First-principles data

Formula	Case	Theory	Remark	Result
H_i near the interfaces of ZrO₂ with a SiO₂ interlayer on Si(001)	1.4 Å inside the amorphous ZrO₂ layer from interface 3 (second SiO₂/ZrO₂ boundary), coordinated by 1 O when q = +1 and by 2 Zr when q = -1	HSE06	one site in one model; shallow levels aren't counted	charge state of lowest formation energy with EF at the silicon valence band edge 1 e; q at EF = E_CBM of Si -1 e
the reaction Rh(EtCp)(CO)2* + H* → Rh(CO)2* + EtCpH* on Rh(111) precovered with 10.2 H per nm²	1.57 nm² cell, EtCpH: 1-ethylcyclopentadiene	harmonic transition-state theory on rev-vdW-DF2	this method missed its lab check on clean surfaces' barriers; the barrier may be too high, as the path starts above the reactants' lowest state; may be too fast, as any rise to the separated fragments isn't counted	base-10 logarithm of the per-site forward rate constant in s⁻¹ at 200 °C and unit coverages -5.8; base-10 logarithm of the per-site forward rate constant in s⁻¹ at 300 °C and unit coverages -2.4; base-10 logarithm of the per-site forward rate constant in s⁻¹ at 400 °C and unit coverages 0.0